First-principles data

r2SCAN+rVV10 gives the ligand transfer F* + Sn(acac)2 → acac* + SnF(acac), which hands acac to the added Al atom (originally bonded to 5 F) on α-AlF3(01-12) with one added AlF3 unit (1.92 nm² cell) (remark: the product has a lower form) a length of the new O-Al bond in the product of 1.79 Å.